Computed values

Calculations on an O atom (bonded to 1 In, 1 Ga and 1 Zn; 3.14 Å from the defect) at interstitial H (charge +1; as a hydroxyl; nearest metals Ga at 2.3 Å, In at 2.7 Å, In at 2.8 Å, Ga at 2.8 Å and In at 3.0 Å) in amorphous InGaZnO₄ with LAK on r²SCAN geometries (remark: such values missed their lab check; a learned potential made the glass) yield a ¹⁷O quadrupolar coupling constant C_Q of 4.10 MHz.
Calculations on interstitial H atom in the vicinity of the a-HfO₂/a-InGaZn₄O₇ interface (0.7 Å into the amorphous HfO₂ from interface 2, bonded to 1 O in charge +1 and to 1 In + 1 Zn in charge -1, E_F at the VBM of amorphous InGaZn₄O₇, vs. H₂ molecules) with HSE06 (remark: one site in one model; its depth differs with its charge; not checked against measurements) yield a defect formation energy E_f for q = -1 of 3.44 eV.